TiV3C4 in Pmm2 by HSE -> density of states within about 0.4 eV of the Fermi level 0.345 states/eV per atom, highest zone-centre vibration of the computed cell 735.8 cm⁻¹
ordered Ba₁.₅Sr₀.₅PtI in Pm by r²SCAN -> density of states within about 0.4 eV of the Fermi level 0.457 states/eV per atom, shear modulus (Hill average) 11.74 GPa, Young's modulus (Hill average) 30.83 GPa, highest zone-centre vibration of the computed cell 124.7 cm⁻¹, Poisson's ratio (Hill average) 0.313, longitudinal speed of sound in a polycrystal 2.568 km/s
InIr₂SiSr₂ in P4mm by AM05 -> density of states within about 0.4 eV of the Fermi level 0.469 states/eV per atom
C₆MoSi₄V in P3m1 by r²SCAN -> density of states within about 0.4 eV of the Fermi level 0.324 states/eV per atom
CuTi₂Zn in Cmmm by GGA-PBEsol -> density of states within about 0.4 eV of the Fermi level 1.091 states/eV per atom, spin polarisation near the Fermi level -7.41 %, highest zone-centre vibration of the computed cell 271.4 cm⁻¹, largest spin moment on one atom 0.291 μB
Al₂GaZn₉ in P1̄ by WC -> density of states within about 0.4 eV of the Fermi level 0.279 states/eV per atom
As₂BaCrCu in I4̄m2 by r²SCAN -> density of states within about 0.4 eV of the Fermi level 0.385 states/eV per atom, spin polarisation near the Fermi level 94.99 %, largest spin moment on one atom 3.219 μB
As₂CrHf in P3̄m1, ε_biax = +2% in the (0001) plane by HSE -> density of states within about 0.4 eV of the Fermi level 0.362 states/eV per atom, largest spin moment on one atom 3.438 μB, energy relative to the unstrained cell 8.555 meV/atom, mean in-plane stress, positive in tension 3.634 GPa
Hf₂InTi₂ in Immm by HSE -> density of states within about 0.4 eV of the Fermi level 0.609 states/eV per atom, highest zone-centre vibration of the computed cell 281.6 cm⁻¹
BaSrFe2O6 in Fm-3m by r²SCAN -> density of states within about 0.4 eV of the Fermi level 0.156 states/eV per atom, spin polarisation near the Fermi level 26.42 %, highest zone-centre vibration of the computed cell 482.8 cm⁻¹, largest spin moment on one atom 3.374 μB, energy of mixing from BaFeO3 and SrFeO3 in the Pm-3m structure 10.48 meV/atom
Ag₂CuNi₉ in C2/m by DFT-LDA -> density of states within about 0.4 eV of the Fermi level 1.369 states/eV per atom, spin polarisation near the Fermi level -58.86 %, largest spin moment on one atom 0.644 μB
CrHf₂N₂Zr in Amm2 by HISS -> density of states within about 0.4 eV of the Fermi level 0.367 states/eV per atom, spin polarisation near the Fermi level 11.47 %, largest spin moment on one atom 3.023 μB
ordered ZrNbAl₀.₇₅Ga₀.₂₅ in Amm2 by GGA-PBEsol -> density of states within about 0.4 eV of the Fermi level 0.810 states/eV per atom
HfS₆Sn₃Te₂ in P3m1 by rVV10 -> density of states within about 0.4 eV of the Fermi level 0.244 states/eV per atom, shear modulus (Hill average) 16.43 GPa, Young's modulus (Hill average) 42.57 GPa, elastic constant C11 89.19 GPa, elastic constant C12 36.12 GPa, elastic constant C13 16.02 GPa
ordered Al₀.₅Ga₀.₅Te in P4/mmm by MS2 -> density of states within about 0.4 eV of the Fermi level 0.346 states/eV per atom
Al₂In₃SbTe₆ in C2/m by HSE -> density of states within about 0.4 eV of the Fermi level 0.176 states/eV per atom
Au₃Cu₃Hf₃Ti₂Zr in Cmm2, +1.2% [001] uniaxial strain by MGGAC -> density of states within about 0.4 eV of the Fermi level 0.503 states/eV per atom
Mn₂Ni₉Pt in P3̄m1 by HSE12 -> density of states within about 0.4 eV of the Fermi level 0.238 states/eV per atom, spin polarisation near the Fermi level -30.85 %, largest spin moment on one atom 4.071 μB, energy of mixing from MnNi3 and PtNi3 in the Pm-3m structure -4.093 meV/atom
fcc Sn by WC (remark: doubtful) -> density of states within about 0.4 eV of the Fermi level 0.464 states/eV per atom
CaGaGeRh₃ in P6̄m2 by r2SCAN+D3(BJ)+SOC -> density of states within about 0.4 eV of the Fermi level 0.439 states/eV per atom
CMoNTi in P31m by DFT-LDA -> density of states within about 0.4 eV of the Fermi level 0.464 states/eV per atom
C₂Cr₂NNb in Amm2 by DFT-LDA -> density of states within about 0.4 eV of the Fermi level 0.394 states/eV per atom
Cu₄HfZn in F4̄3m by LAK -> density of states within about 0.4 eV of the Fermi level 0.231 states/eV per atom
La₂O₂PbSn in P4mm by HSE (remark: doubtful) -> density of states within about 0.4 eV of the Fermi level 0.249 states/eV per atom